Simulation summary

clean Pt(111), ordered monolayer of the phosphonic acid C8H19O3P (R-PO(OH)2 → RPO3H* + ½ H2, R = octyl), 4.28 molecules per nm², 2 per cell; BEEF-vdW on rev-vdW-DF2 geometries (remark: not checked against measurements; includes a rearrangement of the surface); reaction energy per molecule (from the uncoated surface and the gas, negative if favourable) -0.74 eV
Mg-doped tetragonal (P42/nmc) HfO<sub>2</sub> with Mg on 6.25% of cation sites and compensating vacancies on 3.12% of O sites, clamped to the polar phase's (001) plane at -2% biaxial strain, in its own lowest orientation, one quasi-random Hf30Mg2O62 cell; r2SCAN+rVV10 (remark: this method missed its lab check; the tetragonal cell is distorted, and is tetragonal only on average); mean static permittivity (at fixed strain) 28.8; static permittivity normal to the film (at fixed strain, with its fourfold axis along the film's normal) 19.2; lowest principal static permittivity (at fixed strain) 19.1; middle principal static permittivity (at fixed strain) 31.0; highest principal static permittivity (at fixed strain) 36.2
Si<sub>3</sub>H<sub>8</sub>* → SiH<sub>3</sub>SiHSiH<sub>3</sub>* + H* step on Ni/Si-terminated NiSi(111) carrying 1.3 preadsorbed N,N'-diisopropylacetamidinate (iPr-amd) ligands per nm², 1.54 nm² cell, iPr-amd: N,N'-diisopropylacetamidinate; RPBE//rev-vdW-DF2 (remark: not checked against measurements; an adsorbed state may be short-lived; only a state on top of the layer, and a chemisorbed one may have been missed; it may split as it lands); reaction energy (each species adsorbed separately) -0.13 eV
ZnO, S<sub>O</sub>–Va<sub>Zn</sub>, charge +1, spin 1/2, about C1 symmetry, nucleus: S with 1 O at 1.63 Å and 2 Zn at 2.42 to 2.69 Å, part of the defect and with the most spin; PBEsol on HSE06 geometries; quadrupole coupling eQVzz/h of ³³S 41.5 MHz; net spin on the atom (in its Voronoi cell) 0.403 electrons
shorted capacitor of wurtzite Al0.67Sc0.33N (0001) on Pt(111) and under Nb-ended NbN(111), 8 cation planes thick, ordered alloy with zigzag chains of the rarer cation, fcc Pt and rock-salt NbN strained to fit the film, abrupt single-domain model, polarized toward the top interface; TASK on r2SCAN+rVV10 geometries (remark: not checked against measurements; the top electrode is strained by up to 5.0%; a band edge is near the Fermi level in r2SCAN+rVV10, so carriers may spill into the film); out-of-plane electric field in the film (negative if it opposes the polarization) -9.0 MV/cm
elementary step *CH<sub>3</sub>CH(CH)O → *CH<sub>3</sub>CHCH + *O on the Si/Ti-terminated (131) facet of TiSi<sub>2</sub> (C54 structure, a < b < c); optB88-vdW//rev-vdW-DF2 (remark: not checked against measurements); reaction energy (each species adsorbed separately) -1.42 eV
amorphous In-Ga oxide (In:Ga = 1:2), O atom (bonded to 2 In and 1 Ga; to 1 In and 2 Ga without the defect; 3.30 Å from the defect) at an O vacancy with one H 4.3 Å away (charge +1; as H on metal; the missing O was bonded to 1 In and 2 Ga; the metals nearest to the vacant site are Ga at 1.9 Å, In at 2.0 Å, Ga at 2.3 Å, In at 2.9 Å and Ga at 3.5 Å); LAK on r2SCAN geometries (remark: such values missed their lab check; a learned potential made the glass); quadrupole coupling C_Q of ¹⁷O 5.06 MHz
amorphous Si3N4 with 4.3 NH2 and 4.3 NH per nm², etch step (*N)2SiF2 + HF(g) + H2O(g) → (*N)SiF3 + *NH + H2O(g) (HF breaking the Si-N back bond, with H2O as the proton's relay; once the site has reacted with 1 HF), at the Si that starts bonded to F at 1.59, F at 1.60, N at 1.71 and N at 1.73 Å, whose 1.71 Å bond breaks, 1.16 nm² cell; RPBE//r2SCAN+rVV10 (remark: not checked against measurements; a better way to the gas may need less; its edge-sharing tetrahedra may be unusually reactive; one patch of a glass that a learned potential made; one site of one small amorphous model; the surface is metastable, as it has a lower form); desorption energy of the gaseous product 0.09 eV
sublimation Bi2(Et)4(s) → Bi2(Et)4(g), molecular crystal, space group P21/c, 2 formula units per primitive cell; rev-vdW-DF2 (remark: this method missed its lab check on differences between like compounds); change in zero-point energy on sublimation -2.9 kJ/mol
AlN, C<sub>N</sub>–Zr<sub>Al</sub>, in its lowest form at each charge; HSE06 (remark: not checked against measurements); relaxation volume (charge -1, Fermi level at the valence band top) 13.2 Å³; relaxation volume (charge -1, Fermi level at the conduction band bottom) 6.2 Å³; slope of the formation energy with tensile biaxial strain in the (001) plane (charge -1, Fermi level at the valence band top) -482 meV/%; slope of the formation energy with tensile strain under uniaxial stress along [100] (charge -1, Fermi level at the valence band top, minimum over orientations) -196 meV/%; slope of the formation energy with tensile strain under uniaxial stress along [100] (charge -1, Fermi level at the valence band top, maximum over orientations) -158 meV/%
4H-SiC, point defect Mo<sub>i</sub>, 4H polytype, neutral; r2SCAN + T-matrix (remark: not checked against measurements); lowest resonant phonon-scattering frequency (sharp or broad, from the scattering phase shifts) 6.0 THz
amorphous In-Ga-Zn-O (In:Ga:Zn = 5:1:3), In atom (bonded to 6 O at 2.10 to 2.47 Å), defect-free, quenched sample 6; r2SCAN with semicore states (remark: such values missed their lab check, which had only other elements; a learned potential made the glass); quadrupole coupling C_Q of ¹¹⁵In 235 MHz
HfSiO4 [I41/amd], Pt on Hf's site; HSE06; distance from the Pt atom to its nearest neighbour, O (charge +2) 1.93 Å; displacement of the Pt atom from the lattice site (charge +2) 0.48 Å; distance from the Pt atom to its nearest neighbour, O (charge +1) 1.96 Å; displacement of the Pt atom from the lattice site (charge +1) 0.44 Å; distance from the Pt atom to its nearest neighbour, O (charge 0) 1.96 Å; displacement of the Pt atom from the lattice site (charge 0) 0.47 Å
the reaction AlCpCl* → AlCl* + (Cp)* on Al-terminated Ni2Al3(10-11); RPBE//rev-vdW-DF2 (remark: the saddle has no imaginary mode on a rigid slab); activation barrier from the adsorbed reactant 0.38 eV
near-interface Si dangling bond (back bonds: 2 Si, 1 O) in SiO<sub>2</sub> on Si(001), 1.2 Å into the Si from interface 1, total charge 0, reaction: Si-H → bare Si + H on a nearby anion; r2SCAN + harmonic transition-state theory (remark: one path at one site in one model; only H's modes are counted; no tunnelling; the same calculation in HSE06 missed its lab check); kinetic isotope effect on the forward rate, hydrogen over deuterium (at 125 °C) 2.4; kinetic isotope effect on the forward rate, hydrogen over deuterium (at 400 °C) 1.8
H-passivated diamond(111) surface, with every outermost C atom capped by one H, ordered monolayer of the alkene C6H12 (C-H* + R-CH=CH2 → C-CH2CH2R*, R = butyl), 3.65 molecules per nm², 1 per cell; rev-vdW-DF2 (remark: this kind of calculation missed its lab check); monolayer thickness (from the uncoated surface's top atom to the molecules', not counting H) 6.1 Å
Mo<sub>3</sub>Si [Pm-3n], point defect Be<sub>Mo</sub>; PBEsol on r2SCAN geometries (remark: not checked against measurements); solution energy (against bulk Be and bulk Mo) 1.47 eV
Ti<sub>5</sub>Si<sub>3</sub> [P6<sub>3</sub>/mcm], point defect In<sub>Si</sub>; PBEsol on r2SCAN geometries (remark: not checked against measurements); solution energy (against bulk In and bulk Si) 2.36 eV
clean Co(0001), ordered monolayer of the thiol C11H22S (R-SH → RS* + ½ H2, R = undec-10-enyl), 4.76 molecules per nm², 1 per cell; optB88-vdW on rev-vdW-DF2 geometries (remark: not checked against measurements; uncertain by about 0.2 μB); change in the ferromagnetic slab's spin moment on coating -0.7 μB per molecule
Cu(111)/bcc Ta(110) CSL heterointerface containing Nb, one solute atom per 0.78 nm², matched at 14:10 surface cells, rotated by 10.2°, Ta strained by 3.1% and -2.7%; r2SCAN (remark: not checked against measurements; an idealized interface, with no sites tried inside the Ta; the conductor would break within itself first); free-surface segregation energy from a substitutional site in bulk Cu (negative if bound) (solute on the Cu fracture surface) -0.21 eV
Hf(CH<sub>2</sub>)(CH<sub>3</sub>)(ads) → Hf(CH<sub>3</sub>)(ads) + CH<sub>2</sub>(ads) on HfSi(210) (Si termination, cell axes b < c < a); rev-vdW-DF2 (remark: this method puts whole depositions too far uphill); reaction energy (each species adsorbed separately) 0.42 eV
hydrogenated amorphous silicon carbide (SiC:H) with 42% H (modelled as Si40C44H60), reaction Si-CH3 + CH3OH → Si-OCH3 + CH4 of one molecule with one Si-CH3 bond, at one 1.87 Å bond picked for a low transition state, with the attacked Si bonded to 1 H and 3 C, and the leaving C to 3 H and 1 Si at angles of 107°, 112° and 114° to the bond, at the transition state; r2SCAN+rVV10 (remark: the glass is a bond-switching model); Bader charge of the attacked Si 2.73 e; Bader charge of the leaving C -0.59 e; Bader charge of the molecule's O -1.30 e; Bader charge of the transferred H 0.51 e
InAlP2 (P-4m2) with Si on 6.25% of the Al sites (6.8×10²⁰ cm⁻³), ordered alloy, periodic array of neutral dopants, at the undoped r2SCAN lattice, site symmetry -42m; r2SCAN (remark: not checked against measurements); mean nearest-neighbor distance of Si 2.307 Å; displacement of Si from the lattice site 0.00 Å; mean nearest-neighbor distance of the replaced atom in the undoped host 2.389 Å
amorphous In-Ga mixed oxide with a molar In-to-Ga ratio of 3:1, Ga atom (with a share of the trapped electrons; neighbours O at 1.88, 1.88 and 1.93 Å; nearest metal Ga at 2.56 Å; 1.51 Å from the defect) at an O vacancy (charge 0; the missing O was bonded to 2 In and 2 Ga; nearest metals Ga at 1.5 Å, Ga at 1.7 Å, In at 2.5 Å, In at 2.7 Å and In at 3.6 Å); HSE06 on r2SCAN geometries (remark: such values missed their lab check; a learned potential made the glass); quadrupole coupling C_Q of ⁷¹Ga 23.3 MHz; field-gradient asymmetry η 0.82